{"formula": "bare TiN(100) against amorphous SiO2 terminated by 4.1 OH per nm²", "case": "initial uptake of bis(tert-butylimido)bis(dimethylamido)molybdenum after the inhibitor aniline (100 Pa; a layer with a one-molecule gap in each cell wherever it stays), P_prec = 10 Pa", "xc": "transition-state theory on optB88-vdW//r2SCAN+rVV10 (no better than guessing on published processes)", "remark": "r2SCAN+rVV10 missed its lab check on sticking probabilities; first steps on ideal surfaces, not a film's selectivity; one patch of a glass that a learned potential made; the slab has a lower form; this approach missed its lab check on selectivity; uptake on SiO2 may be too high; uptake on TiN(100) is rough", "log10 of the uptake rate on TiN(100) over that on SiO2 (150 °C)": -22.9, "log10 of the uptake rate on TiN(100) over that on SiO2 (250 °C)": -19.8, "log10 of the uptake rate on TiN(100) over that on SiO2 (350 °C)": -17.7}